Calculated properties

Q: What does DFT-r2SCAN give for SSe$_3$Sn$_2$ (#11) (remark: doubtful)?
A: The hole mass (harmonic mean over directions) is 0.685 m_e.

Task: estimate the DFT (LDA) result for InN$_2$Sc (#156) (remark: doubtful).
Answer: hole mass (harmonic mean over directions) 0.659 m_e

Q: What does DFT-PBE give for GeO$_5$W (#26) (remark: doubtful)?
A: The hole mass (harmonic mean over directions) is 6.293 m_e.

Q: What does GLLB-SC give for CdMgTe$_3$Zn (#156)?
A: The hole mass (harmonic mean over directions) is 0.286 m_e.